Crystal  System  Theory  Remark  Result
an O vacancy near the interface of amorphous Al2O3 on amorphous SiO2  5.2 Å into the amorphous Al2O3 from interface 1  TASK  one site in one model; a metastable level in HSE06; includes a wider rearrangement of the stack; the carrier is trapped on other atoms nearby; the same calculation in HSE06 missed its lab check  (+1/0) charge transition level above the a-Al₂O₃ VBM 3.56 eV
hydrogen interstitial near the interface between orthorhombic Hf₀.₅Zr₀.₅O₂(100) and amorphous Al₂O₃  1.4 Å into the orthorhombic Hf0.5Zr0.5O2 from interface 1, bonded to 1 O + 1 Zr at charge +1, bonded to 2 Hf + 1 Zr at charge -2  DFT-HSE06  one site in one model; a metastable level; the H stays a proton, with its electrons on the stack's own atoms; this method missed its lab check  (0/-1) charge transition level above the a-Al₂O₃ VBM 2.42 eV; trap depth below the conduction band of amorphous Al₂O₃, 0/-1 transition 3.02 eV
interstitially incorporated O close to where an amorphous Al₂O₃ film meets bixbyite-phase In₂O₃(001)  0.0 Å into the amorphous Al2O3 from interface 2, bonded to 1 Al + 1 In + 1 O at charge +2, bonded to 4 In at charge -2  DFT-HSE06  one site in one model; one charge is only metastable; the defect moves or rebonds away from this site; its depth differs with its charge; this method missed its lab check  (0/-2) charge transition level above the a-Al₂O₃ VBM 2.17 eV; trap depth below the conduction band of amorphous Al₂O₃, 0/-2 transition 3.27 eV
interstitial silver near the interface between amorphous Al₂O₃ and the underlying amorphous InGa₃Zn₂O₈  1.5 Å from interface 2 on the a-InGa₃Zn₂O₈ side, q = +3: 4 O neighbours, q = +1: 3 O + 1 Zn neighbours  DFT-HSE06  one site in one model; the glass itself may hold the carrier; includes a wider rearrangement of the stack; the defect moves or rebonds away from this site; not converged with the cell's size  (+2/+1) charge transition level above the a-Al₂O₃ VBM 0.42 eV; trap depth below the conduction band of amorphous Al₂O₃, +2/+1 transition 5.02 eV
vacant arsenic site near the boundary between the Al₂O₃ overlayer and indium-terminated InAs(001)  distance into InAs from interface 1 of 5.1 Å, interface 1 being the upper (001) face of InAs with cation termination, against Al₂O₃, neighbours 4 In  DFT-HSE06  one site in one model; one charge is only metastable; the defect moves or rebonds away from this site; this method missed its lab check  (-2/-3) charge transition level above the a-Al₂O₃ VBM 3.41 eV; trap depth below the conduction band of amorphous Al₂O₃, -2/-3 transition 2.02 eV